When the reaction AlH3(N(CH3)3)* → AlH2(N(CH3)3)* + H* on Al/Sc-terminated Al3Sc(111) precovered with 3.0 (Cp) per nm² (A = 2.03 nm²) is calculated with r2SCAN+rVV10//rev-vdW-DF2 (remark: the same calculation in rev-vdW-DF2 missed its lab check on clean surfaces' barriers; the surface itself rearranges; may include a further rebuilding of the surface; no saddle, as the path falls straight to the products), the energy of the proposed path's top above the adsorbed reactant is 0.02 eV and the energy of the proposed path's top relative to the gas-phase reactant is -1.26 eV.
When the AlI3* → AlI2* + I* step on Al-terminated Al3Ta(110) at a N(CH3)2 precoverage of 3.6 nm⁻² (A = 1.4 nm²) is calculated with RPBE//rev-vdW-DF2 (remark: the layer rearranges into a higher form than its reference, and a lower one may exist; it may split as it lands; no saddle, and the path may rise further; the reactant is unbound in this method, so this means little), the energy of the proposed path's top above the adsorbed reactant is 0.95 eV.